Computed values

Calculations on the gas-phase ligand exchange Ta(N(CH3)2)5 + BH3 → TaH(N(CH3)2)4 + BH2N(CH3)2 with PW6B95-D3(BJ)//ωB97X-D3(BJ) (remark: not checked against measurements) yield a ΔHr(T = 298 K) of -101.5 kJ/mol.

Calculations on the reaction HI* → H* + I* on Ru(0001) precovered with 1.3 cod per nm² (1.59 nm² cell, cod: 1,5-cyclooctadiene) with RPBE//rev-vdW-DF2 (remark: any barrier to entering the layer is left out; the saddle is mainly another motion than the bond's breaking) yield a transition-state energy relative to the gas-phase reactant of 0.05 eV.